Mo2S3Te in P-3m1, Se substituting for Te, 1 in 6 by DFT (LDA) => calculated occupied-unoccupied gap 0.191 eV